Simulation summary

Ga2InP2Sb(010) surface [Cm, monoclinic], 8.2 Å film by r²SCAN => calculated VBM–CBM gap 1.37 eV